Calculated properties

Formula & Case & Theory & Remark & Core-level W 4f7/2 binding energy (from the Fermi level, calibrated to one measured line) [eV] & Core-level W 4f7/2 binding-energy shift (relative to the substrate's own line) [eV] & Initial-state part of the W 4f7/2 shift (relative to the substrate's own line) [eV] & Final-state (screening) part of the W 4f7/2 shift (relative to the substrate's own line) [eV] \\
\hline
W(110) slab with a p(2×1) array of O adatoms in threefold-coordinated hollows (½ monolayer) & surface W atom (bonded to 2 O and 10 W, and to N of the adsorbate; 1.0 Å below the adsorbate-free surface's top heavy atom) beside the adsorbed product of the step Hf(NMe2)4 → Hf(NMe2)3* + NMe2*, surface coverage 0.88 nm⁻² & r2SCAN ΔSCF on r2SCAN+rVV10 geometries & its lab check passed, but had no case like this; the product may have lower forms & 31.90 & 0.51 & 0.57 & -0.06 \\